PBEsol predicts that Ti5P3 [P63/mcm] has a shear modulus μ of 64 GPa and a tensile modulus of 170 GPa. r2SCAN gives TiNi2B4 [Immm, orthorhombic] a shear modulus μ of 170 GPa and a tensile modulus of 420 GPa. r2SCAN predicts that Zr3BiTe [P21/m, monoclinic] has a shear modulus μ of 41 GPa and a tensile modulus of 103 GPa. r2SCAN gives GdBiTe3 [R3m] a shear modulus μ of 15 GPa and a tensile modulus of 36 GPa. r²SCAN+rVV10 predicts that stibioclaudetite (SbAsO3) has a shear modulus μ of 19 GPa and a tensile modulus of 45 GPa. r²SCAN+U gives Li4Mn3Ti2O10 [P-1] a shear modulus μ of 54 GPa and a tensile modulus of 132 GPa. r²SCAN+rVV10 predicts that Ca2Cd2Bi3 [C2/m, monoclinic] has a shear modulus μ of 18 GPa and a tensile modulus of 46 GPa. r²SCAN+U predicts that Ni15RhSi8O32 [P-1] has a shear modulus μ of 103 GPa and a tensile modulus of 267 GPa. r²SCAN+D4 predicts that Sb10Se3 [R-3m, rhombohedral] has a shear modulus μ of 23 GPa and a tensile modulus of 57 GPa. r2SCAN predicts that Ca3Ir2Ge2 [Pbcm, orthorhombic] has a shear modulus μ of 41 GPa and a tensile modulus of 104 GPa. r2SCAN gives Mn2V3O8 [P63mc, hexagonal] a shear modulus μ of 52 GPa and a tensile modulus of 139 GPa. r2SCAN gives MgPd6Al8 [R-3] a shear modulus μ of 66 GPa and a tensile modulus of 169 GPa.